Simulation summary

triclinic Ba7Ca8Ni(O2)16 [P1]
functional: PBE0
volume: 14.9 Å³/atom

tetragonal strontium chromium tungsten oxide Sr2CrWO6 [I4/mmm]
functional: r²SCAN+U
volume: 12.2 Å³/atom

monoclinic lutetium oxide Lu8O11 [Cc]
functional: DFT (PBEsol)
volume: 14.5 Å³/atom

NaSbO2(OH)2 [P-1]
functional: r²SCAN+rVV10
volume: 10.9 Å³/atom